When the reaction RuI* → Ru* + I* on Ru(0001) is calculated with rev-vdW-DF2 (remark: this method puts whole depositions too far uphill; a pose with a barely broken bond is lower), the reaction energy for separately adsorbed reactants and products is -0.55 eV.
We ran optB88-vdW//rev-vdW-DF2 on the reaction Si(CH3)2(OC(CH3)(CHC(CH3)(O)))* → Si(CH3)(OC(CH3)(CHC(CH3)(O)))* + CH3* on Mo(110) (remark: not checked against measurements) and found that its reaction energy for separately adsorbed reactants and products is -0.31 eV.